Relaxed structures from a DFT study of interstitial O near the interface of amorphous HfO2 on amorphous Al2O3

They can include metastable forms and reference structures, such as a clean host or a free molecule. Learned potentials proposed many of the starting structures, and made any amorphous part.

A periodic cell (Al52Hf40O159, charge -2), relaxed in r2SCAN:
251
Lattice="11 0 0 0 11 0 0 0 23.3476" pbc="T T T"
O 0.757 4.53 0.154
Hf 0.038 6.557 0.232
Hf 1.172 9.504 0.32
Hf 4.708 2.33 0.431
O 2.416 0.177 0.518
O 9.681 3.079 0.523
O 3.74 5.474 0.498
O 7.104 7.259 0.63
Hf 8.173 1.848 0.807
Hf 4.514 9.991 0.925
O 1.735 7.592 1.141
Hf 8.057 8.946 1.099
O 10.04 8.226 1.163
O 4.409 7.842 1.275
O 8.592 10.984 1.482
O 7.491 4.98 1.585
O 1.013 1.954 1.69
Hf 5.354 5.846 1.822
O 6.304 9.833 1.791
O 5.069 3.791 1.95
O 4.395 1.194 2.001
O 10.194 5.654 2.021
Hf 0.082 3.786 2.155
O 0.906 9.829 2.352
O 7.047 1.768 2.604
O 3.458 9.951 2.617
Hf 2.37 0.735 2.754
Hf 2.893 8.016 3.033
O 1.646 4.419 3.062
Hf 10.669 8.314 3.154
O 8.439 9.036 3.175
Hf 8.43 5.268 3.333
O 3.901 6.298 3.284
Hf 7.385 10.904 3.376
O 9.551 3.487 3.537
O 6.603 6.471 3.482
Hf 5.294 2.652 3.655
O 1.199 7.171 3.697
O 3.491 1.845 4.14
O 9.424 6.959 4.192
O 7.093 3.969 4.343
O 1.271 0.859 4.434
O 8.972 0.561 4.482
O 4.515 4.255 4.596
Hf 2.607 5.191 4.612
Hf 7.467 7.932 4.742
O 6.351 9.745 4.708
O 3.23 8.554 4.91
O 10.776 9.155 4.974
O 6.462 1.557 5.138
Hf 8.401 2.511 5.066
Hf 10.783 0.108 5.49
O 1.918 3.536 5.575
Hf 5.727 5.549 5.659
O 7.754 6.048 5.76
O 5.758 7.58 5.86
Hf 4.642 9.286 6.009
O 4.183 0.266 6.065
Hf 2.641 1.641 6.107
O 10.068 5.107 6.148
O 1.337 6.068 6.066
Hf 10.53 7.2 6.126
O 10.292 2.083 6.175
O 8.578 8.609 6.234
O 3.819 5.873 6.461
O 1.427 0.026 6.821
O 8.112 3.191 6.911
O 4.355 2.825 6.978
Hf 0.654 4.149 7.034
Hf 5.664 1.242 7.185
O 0.94 8.218 7.323
O 9.921 10.623 7.404
O 7.751 0.828 7.501
O 6.289 5.022 7.54
Hf 8.443 5.123 7.514
Hf 7.947 9.836 7.614
Hf 2.573 6.949 7.694
O 5.9 10.123 7.658
O 1.61 2.437 7.827
O 3.717 8.701 7.823
O 9.613 6.944 7.894
Hf 9.45 1.801 8.099
O 10.077 3.812 8.42
O 1.509 5.334 8.432
Hf 0.665 9.946 8.386
O 3.889 0.811 8.634
Hf 4.873 4.038 8.624
O 6.024 2.37 8.899
O 4.126 5.92 9.251
O 0.018 0.817 9.365
O 8.443 9.279 9.396
Hf 4.306 9.945 9.402
Hf 2.213 1.677 9.621
O 8.417 5.494 9.559
O 3.19 3.534 9.697
O 2.164 10.36 9.719
O 2.257 7.312 9.922
O 0.037 8.678 9.917
O 8.91 2.169 10.003
Hf 9.501 7.306 9.954
O 5.834 8.464 9.966
Hf 2.157 5.253 10.358
O 5.884 10.956 10.374
O 0.826 3.722 10.525
Hf 9.628 4.072 10.559
O 5.608 3.993 10.747
Hf 4.584 7.135 10.82
Hf 5.611 1.896 10.853
O 10.572 6.029 11.107
Hf 7.262 9.605 11.073
O 3.736 1.464 11.226
O 3.689 8.959 11.202
Hf 10.195 0.854 11.314
Hf 1.565 8.884 11.371
O 8.404 7.91 11.508
O 1.309 1.407 11.574
O 8.236 0.285 11.755
O 8.211 4.292 11.972
Al 6.521 4.744 12.017
O 3.343 5.902 11.97
O 6.191 6.495 11.974
O 10.228 2.713 12.136
O 10.986 10.097 12.082
Al 0.942 3.148 12.223
Al 2.765 1.145 12.715
O 6.439 2.057 12.674
O 1.297 7.42 12.73
O 0.844 4.758 13.035
Al 7.509 7.305 12.989
O 6.826 9.089 13.001
Al 10.855 6.29 13.099
O 2.135 10.407 13.199
Al 8.104 1.316 13.325
O 2.299 2.808 13.363
O 8.944 6.222 13.414
O 4.264 0.577 13.632
O 9.826 0.721 13.625
Al 2.883 6.539 13.604
O 6.585 4.541 13.798
Al 8.361 4.52 13.935
Al 0.317 10.625 13.857
O 3.58 8.182 13.996
Al 5.605 1.533 14.174
O 8.618 2.785 14.261
Al 3.58 9.981 14.274
O 4.554 5.927 14.396
O 6.997 0.473 14.509
Al 1.595 4.023 14.664
Al 6.826 9.714 14.674
O 6.782 7.352 14.779
O 0.84 1.116 14.891
Al 10.22 2.107 14.877
O 10.978 6.608 14.874
Al 4.935 7.556 15.04
Al 5.436 4.612 15.103
O 2.288 5.636 15.058
O 10.772 9.525 15.128
O 10.872 3.769 15.247
O 5.181 9.482 15.344
O 5.224 2.797 15.364
O 8.46 5.177 15.74
O 8.205 9.238 15.654
O 3.055 10.78 15.777
O 2.407 3.087 15.986
Al 0.067 8.009 16.017
Al 2.135 1.274 16.071
Al 8.089 7.446 16.068
Al 10.309 5.38 16.195
O 9.602 1.188 16.253
Al 9.434 10.358 16.384
O 4.236 7.301 16.676
Al 2.381 6.233 16.756
O 9.672 7.213 16.782
O 5.896 4.852 16.851
O 1.602 7.876 17.011
Al 4.282 10.326 17.043
Al 5.54 2.388 17.127
O 0.775 5.488 17.236
O 5.308 0.715 17.314
O 7.281 2.817 17.317
Al 7.738 4.607 17.278
Al 8.528 1.604 17.542
O 7.146 7.245 17.555
O 10.527 9.933 17.634
O 8.011 10.947 17.637
O 2.479 1.51 17.776
Al 2.562 3.348 17.756
O 9.63 4.405 17.915
O 3.229 5.114 17.883
Al 5.442 7.648 17.892
O 5.411 9.362 18.121
O 2.876 10.071 18.214
O 4.455 3.126 18.412
Al 4.955 4.938 18.423
Al 1.948 8.66 18.569
Al 6.825 10.274 18.693
O 1.191 3.533 18.906
Al 0.174 5.014 18.875
O 7.608 5.128 19.007
O 9.116 2.062 19.117
O 5.199 6.544 19.204
Al 2.637 0.506 19.288
Al 7.949 7.002 19.252
Al 10.69 10.428 19.254
O 7.596 8.9 19.532
Al 8.848 3.865 19.56
O 0.848 0.667 19.673
O 9.605 6.897 19.695
O 0.623 8.994 19.709
O 1.061 6.254 19.879
O 2.983 7.949 19.861
O 6.678 0.461 20.101
Al 0.99 2.366 20.221
O 2.751 2.026 20.3
O 5.393 4.417 20.274
Al 3.995 3.219 20.368
O 9.426 10.811 20.413
Al 8.259 1.298 20.52
O 10.319 4.164 20.535
Al 10.963 7.557 20.463
O 3.764 10.673 20.54
Al 2.643 6.329 20.691
O 7.867 3.081 20.871
Al 5.656 6.091 20.985
O 7.173 6.991 20.992
O 2.994 4.56 21.081
Al 3.921 8.905 21.08
Al 7.199 8.727 21.224
Al 5.27 0.328 21.259
O 5.069 2.265 21.439
Al 6.397 3.512 21.638
O 5.609 9.389 21.57
O 4.264 7.003 21.677
O 0.501 2.428 21.951
Al 9.51 10.638 22.145
O 0.06 8.104 22.19
O 8.445 1.027 22.318
Al 10.375 3.87 22.348
O 6.342 5.118 22.441
O 1.905 6.353 22.367
O 8.351 9.316 22.45
O 9.427 5.532 22.718
O 3.069 8.983 22.741
Al 2.502 4.59 22.857
O 0.036 10.957 22.924
O 5.185 0.43 23.041
O 2.839 2.835 23.227
Al 1.374 1.58 23.296
O 6.641 2.76 23.303
Al 7.76 5.735 23.323
Al 3.276 7.172 23.318

A periodic cell (Al52Hf40O159), relaxed in r2SCAN:
251
Lattice="11 0 0 0 11 0 0 0 23.3476" pbc="T T T"
Al 3.316 7.165 0.015
O 0.765 4.52 0.151
Hf 0.058 6.559 0.247
Hf 1.205 9.507 0.342
Hf 4.703 2.299 0.442
O 2.43 0.175 0.531
O 9.681 3.084 0.514
O 3.762 5.457 0.528
O 7.13 7.261 0.626
Hf 8.179 1.847 0.809
Hf 4.527 9.991 0.966
Hf 8.078 8.945 1.093
O 1.755 7.609 1.165
O 10.067 8.236 1.153
O 4.435 7.83 1.32
O 8.605 10.986 1.472
O 7.49 4.976 1.589
O 1 1.943 1.679
Hf 5.368 5.824 1.845
O 6.325 9.829 1.797
O 4.415 1.157 2.013
O 5.073 3.763 1.952
O 10.2 5.651 2.018
Hf 0.083 3.776 2.153
O 0.894 9.863 2.354
O 7.069 1.77 2.616
O 3.448 9.938 2.644
Hf 2.355 0.725 2.756
O 1.655 4.412 3.043
Hf 2.907 7.999 3.061
Hf 10.676 8.33 3.151
O 8.453 9.037 3.169
Hf 8.44 5.268 3.335
O 3.918 6.284 3.318
Hf 7.391 10.897 3.366
O 9.551 3.485 3.533
O 6.604 6.467 3.487
Hf 5.287 2.634 3.658
O 1.195 7.174 3.698
O 3.478 1.833 4.136
O 9.429 6.965 4.186
O 7.09 3.972 4.337
O 1.261 0.857 4.442
O 8.97 0.559 4.481
O 4.506 4.228 4.602
Hf 2.602 5.171 4.605
Hf 7.465 7.938 4.732
O 6.353 9.753 4.712
O 3.213 8.534 4.946
Hf 8.391 2.51 5.046
O 10.779 9.155 4.979
O 6.451 1.56 5.142
Hf 10.767 0.108 5.479
O 1.901 3.525 5.57
Hf 5.715 5.556 5.619
O 7.75 6.053 5.742
O 5.76 7.588 5.861
Hf 4.639 9.284 6.009
O 4.171 0.263 6.072
Hf 2.627 1.639 6.1
O 10.055 5.097 6.129
O 1.324 6.061 6.05
Hf 10.526 7.189 6.096
O 10.285 2.085 6.173
O 8.574 8.617 6.224
O 3.812 5.876 6.439
O 1.415 0.025 6.834
O 8.103 3.182 6.901
O 4.332 2.809 6.985
Hf 0.639 4.147 7.021
Hf 5.654 1.239 7.162
O 0.921 8.211 7.322
O 9.902 10.621 7.406
O 7.736 0.824 7.474
O 6.271 4.995 7.493
Hf 8.416 5.12 7.477
Hf 7.922 9.838 7.592
Hf 2.57 6.954 7.654
O 5.881 10.127 7.675
O 1.591 2.441 7.834
O 3.705 8.704 7.826
O 9.585 6.94 7.866
Hf 9.423 1.811 8.07
O 10.062 3.822 8.418
O 1.508 5.343 8.409
Hf 0.634 9.937 8.352
Hf 4.884 4.024 8.606
O 3.84 0.79 8.657
O 5.996 2.34 8.906
O 4.145 5.896 9.25
O 10.988 0.839 9.357
O 8.405 9.276 9.392
Hf 4.285 9.938 9.404
O 8.341 5.497 9.526
Hf 2.207 1.665 9.607
O 3.178 3.513 9.674
O 2.107 10.335 9.753
O 2.308 7.31 9.917
Hf 9.402 7.35 9.878
O 0.004 8.662 9.919
O 8.831 2.195 9.972
O 5.812 8.457 9.986
Hf 2.22 5.236 10.296
O 5.849 10.95 10.402
Hf 9.543 4.077 10.511
O 0.759 3.87 10.58
O 5.62 3.979 10.755
Hf 4.526 7.159 10.815
Hf 5.595 1.896 10.869
O 10.432 6.061 11.045
Hf 7.236 9.618 11.077
O 3.658 8.988 11.215
Hf 10.16 0.889 11.267
O 3.711 1.5 11.251
Hf 1.516 8.969 11.332
O 8.342 7.879 11.514
O 1.271 1.5 11.576
O 8.221 0.294 11.765
O 8.202 4.412 12.04
Al 6.472 4.758 12.044
O 3.369 5.828 11.992
O 6.11 6.5 12.022
O 10.131 2.719 12.105
O 10.968 10.206 12.053
Al 0.828 3.225 12.232
O 1.586 7.233 12.543
Al 2.709 1.242 12.727
O 6.435 2.063 12.704
Al 10.522 6.223 12.809
Al 7.413 7.337 12.981
O 6.793 9.109 13.01
O 0.511 4.79 13.153
O 0.349 7.777 13.178
O 2.107 10.418 13.183
Al 8.092 1.322 13.334
O 2.216 2.972 13.344
O 8.891 6.295 13.594
Al 2.958 6.49 13.644
O 4.195 0.661 13.672
O 9.785 0.727 13.698
O 6.517 4.548 13.84
Al 0.3 10.665 13.849
Al 8.291 4.512 13.984
O 3.589 8.172 14.01
Al 5.595 1.54 14.202
O 8.601 2.796 14.308
Al 3.555 10.003 14.255
O 6.993 0.474 14.541
O 4.424 5.865 14.548
Al 1.481 4.092 14.686
Al 6.819 9.712 14.685
O 0.871 1.203 14.833
O 6.72 7.321 14.764
Al 10.201 2.104 14.914
O 1.989 5.819 15.042
Al 4.91 7.562 15.077
Al 5.392 4.574 15.17
O 10.795 9.673 15.232
O 5.168 9.518 15.333
O 5.215 2.777 15.428
O 10.812 3.78 15.381
O 8.215 9.171 15.626
O 8.387 5.169 15.813
O 3.037 10.781 15.779
Al 8.188 7.288 15.885
Al 2.174 1.329 16.027
O 2.385 3.184 15.978
O 9.963 7.056 16.183
O 9.668 1.207 16.343
Al 10.22 5.164 16.437
Al 9.325 10.407 16.355
Al 0.039 8.439 16.481
O 4.294 7.355 16.721
Al 2.268 6.248 16.792
O 5.845 4.879 16.906
Al 4.33 10.29 17.004
O 1.61 7.911 17.133
Al 5.507 2.375 17.196
O 0.717 5.495 17.332
O 5.292 0.705 17.373
O 7.246 2.838 17.396
Al 7.625 4.653 17.361
O 7.352 7.162 17.493
Al 8.529 1.653 17.58
O 10.329 9.661 17.641
O 8.013 10.98 17.61
O 2.479 1.538 17.737
Al 2.527 3.377 17.77
Al 5.612 7.623 17.843
O 3.184 5.166 17.884
O 9.582 4.379 17.952
O 5.514 9.335 18.051
O 2.948 10.061 18.203
O 4.397 3.158 18.427
Al 4.887 4.976 18.465
Al 2.111 8.642 18.674
Al 6.859 10.267 18.695
O 1.163 3.536 18.943
Al 0.161 5.044 19.021
O 7.621 5.132 19.095
Al 2.683 0.502 19.246
O 9.152 2.054 19.151
O 5.313 6.574 19.192
Al 10.69 10.362 19.233
Al 8.014 6.982 19.277
O 0.851 0.627 19.547
O 9.734 6.884 19.506
O 7.647 8.872 19.506
Al 8.825 3.845 19.604
O 0.687 8.984 19.678
O 1.127 6.256 19.948
O 3.067 7.92 19.937
O 6.711 0.439 20.099
Al 0.992 2.299 20.195
O 2.745 1.988 20.288
O 5.357 4.434 20.278
Al 3.974 3.207 20.391
O 9.454 10.775 20.397
Al 8.276 1.28 20.54
Al 0.013 7.554 20.458
O 3.789 10.65 20.534
O 10.277 4.239 20.552
Al 2.697 6.314 20.774
O 7.843 3.045 20.871
Al 5.732 6.095 20.989
O 7.271 6.993 21.008
O 2.985 4.536 21.117
Al 3.985 8.897 21.135
Al 7.254 8.733 21.217
Al 5.288 0.319 21.258
O 5.071 2.247 21.421
Al 6.387 3.497 21.646
O 5.667 9.385 21.551
O 4.33 6.974 21.718
O 0.486 2.418 21.911
Al 9.553 10.63 22.144
O 0.072 8.093 22.168
O 8.49 1.018 22.315
Al 10.388 3.879 22.356
O 6.399 5.107 22.418
O 1.945 6.357 22.421
O 8.395 9.315 22.444
O 9.452 5.548 22.725
O 3.122 8.975 22.774
Al 2.515 4.574 22.897
O 0.089 10.961 22.893
O 5.182 0.407 23.038
O 2.836 2.811 23.23
Al 1.359 1.563 23.284
O 6.631 2.734 23.3
Al 7.787 5.736 23.334

A periodic cell (Al52Hf40O159), relaxed in r2SCAN:
251
Lattice="11 0 0 0 11 0 0 0 23.3476" pbc="T T T"
Al 3.32 7.168 0.016
O 0.769 4.525 0.147
Hf 0.062 6.562 0.246
Hf 1.21 9.507 0.34
Hf 4.707 2.308 0.445
O 2.437 0.176 0.533
O 9.685 3.092 0.511
O 3.764 5.46 0.528
O 7.13 7.269 0.631
Hf 8.186 1.853 0.82
Hf 4.525 9.996 0.964
Hf 8.079 8.953 1.097
O 1.759 7.61 1.165
O 10.065 8.237 1.151
O 4.434 7.833 1.323
O 8.604 10.989 1.48
O 7.495 4.981 1.591
O 0.999 1.944 1.673
Hf 5.37 5.828 1.841
O 6.32 9.832 1.8
O 4.416 1.165 2.015
O 5.075 3.769 1.953
O 10.207 5.657 2.019
Hf 0.077 3.776 2.146
O 0.896 9.853 2.354
O 7.07 1.773 2.623
O 3.45 9.94 2.646
Hf 2.349 0.725 2.752
O 1.657 4.407 3.03
Hf 2.907 8 3.06
Hf 10.678 8.315 3.145
O 8.441 9.033 3.171
Hf 8.431 5.261 3.342
O 3.918 6.285 3.325
Hf 7.37 10.895 3.371
O 9.539 3.475 3.518
O 6.593 6.467 3.483
Hf 5.276 2.632 3.657
O 1.198 7.161 3.694
O 3.466 1.827 4.135
O 9.419 6.958 4.18
O 7.073 3.966 4.33
O 1.24 0.861 4.426
O 8.953 0.548 4.478
O 4.482 4.221 4.605
Hf 2.581 5.172 4.596
Hf 7.45 7.933 4.726
O 6.349 9.75 4.733
O 3.195 8.536 4.948
Hf 8.374 2.498 5.03
O 10.767 9.145 4.967
O 6.429 1.548 5.132
Hf 10.756 0.098 5.466
O 1.88 3.52 5.559
Hf 5.685 5.557 5.61
O 7.726 6.041 5.728
O 5.744 7.586 5.859
O 1.294 6.047 6.044
Hf 4.617 9.275 6.021
O 4.155 0.257 6.071
Hf 2.607 1.632 6.089
O 10.027 5.068 6.106
Hf 10.494 7.17 6.085
O 10.265 2.075 6.161
O 8.572 8.588 6.222
O 3.783 5.883 6.441
O 1.395 0.019 6.811
O 8.067 3.152 6.889
O 4.316 2.809 6.995
Hf 0.611 4.125 7.006
Hf 5.627 1.236 7.169
O 0.89 8.201 7.304
O 9.876 10.615 7.4
O 7.7 0.801 7.465
O 6.234 4.994 7.479
Hf 8.379 5.088 7.457
Hf 2.524 6.946 7.644
Hf 7.893 9.819 7.572
O 5.853 10.106 7.686
O 1.582 2.429 7.821
O 3.674 8.685 7.837
O 9.561 6.891 7.852
Hf 9.395 1.772 8.056
Hf 0.62 9.931 8.345
O 10.033 3.783 8.398
O 1.475 5.332 8.4
Hf 4.864 4.029 8.62
O 3.846 0.778 8.652
O 5.985 2.352 8.912
O 10.984 0.827 9.347
O 4.097 5.904 9.3
O 8.347 9.227 9.365
Hf 4.28 9.923 9.404
O 8.272 5.442 9.493
Hf 2.206 1.667 9.598
O 3.157 3.522 9.664
O 2.096 10.332 9.733
Hf 9.377 7.317 9.842
O 2.186 7.304 9.944
O 10.925 8.683 9.872
O 8.783 2.128 9.95
O 5.787 8.431 10.018
Hf 2.163 5.227 10.29
O 5.86 10.933 10.41
O 0.753 3.802 10.543
Hf 9.496 4.008 10.464
O 5.586 3.979 10.782
Hf 5.634 1.885 10.869
O 10.377 5.934 10.935
Hf 4.511 7.143 10.868
Hf 7.238 9.593 11.079
O 3.74 1.522 11.224
O 3.639 8.97 11.201
Hf 10.203 0.826 11.265
Hf 1.515 8.921 11.3
O 8.33 7.832 11.499
O 1.297 1.481 11.565
O 8.273 0.238 11.779
O 8.207 4.398 12.041
O 3.155 5.966 12.042
O 10.121 2.68 12.062
Al 6.481 4.734 12.058
O 6.087 6.476 12.056
O 0.042 10.178 12.095
Al 0.83 3.179 12.206
O 0.407 7.544 12.484
Al 2.775 1.256 12.715
O 6.527 2.087 12.681
Al 10.465 6.076 12.696
Al 7.424 7.321 12.989
O 6.824 9.097 13.025
O 0.549 4.765 13.108
O 1.6 7.91 13.231
Al 8.176 1.338 13.313
O 2.225 2.951 13.339
O 2.184 10.565 13.252
O 4.322 0.688 13.623
O 8.919 6.26 13.575
O 9.865 0.75 13.694
Al 2.935 6.615 13.709
O 6.521 4.537 13.859
Al 0.393 10.699 13.878
Al 8.294 4.508 14.01
O 3.747 8.249 13.992
Al 5.69 1.582 14.193
O 8.652 2.806 14.316
Al 3.648 10.076 14.256
O 7.077 0.504 14.534
O 4.428 5.899 14.551
Al 1.522 4.098 14.671
Al 6.878 9.751 14.683
O 6.776 7.298 14.772
O 0.89 1.225 14.921
Al 10.245 2.116 14.944
O 1.992 5.831 15.06
Al 4.986 7.583 15.092
Al 5.383 4.595 15.184
O 10.85 9.662 15.216
O 5.251 2.78 15.443
O 10.854 3.804 15.375
O 5.258 9.559 15.383
O 8.26 9.182 15.625
O 8.414 5.176 15.819
O 3.153 10.865 15.782
Al 8.222 7.31 15.905
Al 2.233 1.369 16.042
O 2.439 3.223 15.982
O 9.997 7.066 16.175
O 9.676 1.217 16.352
Al 10.247 5.173 16.439
Al 9.357 10.419 16.361
Al 0.076 8.45 16.479
O 4.346 7.378 16.722
Al 2.272 6.25 16.809
O 5.866 4.895 16.912
Al 4.391 10.317 17.025
O 1.643 7.921 17.137
Al 5.535 2.387 17.216
O 7.271 2.854 17.407
Al 7.649 4.666 17.366
O 0.73 5.507 17.351
O 5.36 0.717 17.461
O 7.382 7.182 17.505
Al 8.544 1.658 17.593
O 10.368 9.673 17.637
O 8.047 10.979 17.627
O 2.522 1.572 17.751
Al 2.555 3.406 17.781
O 3.208 5.192 17.901
Al 5.642 7.643 17.861
O 9.6 4.389 17.954
O 5.527 9.346 18.096
O 2.969 10.085 18.189
O 4.421 3.182 18.435
Al 4.915 4.995 18.476
Al 2.141 8.663 18.673
Al 6.87 10.296 18.709
O 1.184 3.552 18.95
Al 0.174 5.056 19.034
O 7.64 5.146 19.1
Al 2.709 0.518 19.247
O 9.169 2.067 19.162
O 5.341 6.589 19.204
Al 10.714 10.375 19.235
Al 8.033 6.999 19.291
O 0.875 0.641 19.537
O 9.753 6.903 19.513
O 7.662 8.888 19.518
Al 8.84 3.857 19.608
O 0.715 8.999 19.68
O 3.089 7.93 19.935
O 1.144 6.271 19.952
O 6.737 0.451 20.124
Al 1.014 2.308 20.196
O 2.766 1.998 20.298
O 5.377 4.447 20.288
Al 3.993 3.219 20.397
O 9.481 10.788 20.403
Al 0.035 7.572 20.461
O 3.807 10.659 20.535
Al 8.299 1.294 20.555
O 10.291 4.257 20.554
Al 2.714 6.324 20.775
O 7.867 3.061 20.887
Al 5.748 6.107 21.001
O 7.288 7.003 21.022
O 3 4.546 21.119
Al 4 8.906 21.139
Al 7.265 8.745 21.225
Al 5.303 0.33 21.267
O 5.088 2.258 21.427
O 5.678 9.393 21.566
Al 6.404 3.506 21.656
O 4.341 6.982 21.724
O 0.492 2.424 21.907
Al 9.567 10.637 22.149
O 0.088 8.11 22.172
O 8.508 1.025 22.326
Al 10.393 3.884 22.354
O 6.406 5.115 22.43
O 1.952 6.363 22.419
O 8.408 9.324 22.449
O 9.457 5.557 22.725
O 3.128 8.979 22.774
Al 2.519 4.578 22.895
O 0.101 10.972 22.898
O 5.186 0.416 23.044
O 2.84 2.814 23.228
Al 1.363 1.563 23.28
O 6.64 2.738 23.309
Al 7.795 5.748 23.34
